Simulation summary

SiO2/Si(110), Si atom (bonded to 1 F at 1.60 Å and 3 Si at 2.34 to 2.36 Å; bonded to the added F; 0.8 Å into the Si from the interface) at a Si dangling bond (backed by three Si, a centre of the Pb family) with added F (charge 0; 0.1 Å into the Si from the interface) in a stack | r2SCAN ΔSCF on HSE06 geometries (remark: atoms' shifts narrowly missed their lab check; one small model of the interface; the frozen core made Si's shifts 12% too large in test molecules) | core-level Si 2p binding-energy shift (relative to the same atom without the defect) 1.02 eV